Task: estimate the r2SCAN ΔSCF on r2SCAN+rVV10 geometries result for a surface Cu atom (bonded to 9 Cu, and to 2 Si of the adsorbate; 0.1 Å above the adsorbate-free surface's top heavy atom; one of 2 alike) beside intact adsorbed Si3H8 on pristine Cu(111) (coverage 1.14 per nm²) (remark: its lab check passed, but had no case like this; partly dissociated, with a bond stretched by over 18%).
Answer: Cu 2p3/2 core-electron binding energy (CEBE) from EF on a scale anchored to one measured line 933.43 eV, Cu 2p3/2 chemical shift referenced to the substrate's own Cu 2p3/2 line 0.62 eV, initial-state Cu 2p3/2 chemical shift referenced to the substrate signal 0.85 eV and ΔBE_final(Cu 2p3/2) vs. substrate peak -0.23 eV